Simulation summary

PET-MAD-S 1.6 (machine-learned potential) run on Ba4 F4 Na4 S3 Se1 in I4mm finished: bulk modulus K = 42 GPa
PET-OMAD-S+D3(BJ) (machine-learned potential) run on Cd2 Pb1 Rb2 Se4 in C2/m finished: bulk modulus K = 30 GPa
PBEsol run on Cu1 In1 S1 Te1 in Cc finished: bulk modulus K = 62 GPa
PBEsol run on Ag2 Se1 Te2 in C2/m finished: bulk modulus K = 63 GPa
r2SCAN+rVV10 run on MoBrCl3 in C2/m finished: bulk modulus K = 21 GPa
SevenNet-0 (machine-learned potential) run on Al2 Ga5 Sb7 in I-4m2 finished: bulk modulus K = 43 GPa
PET-OMAD-S (machine-learned potential) run on Sn3CdTe4 in Cmmm finished: bulk modulus K = 43 GPa
PET-MAD-S 1.6 (machine-learned potential) run on HfTiCu in P4/nmm finished: bulk modulus K = 113 GPa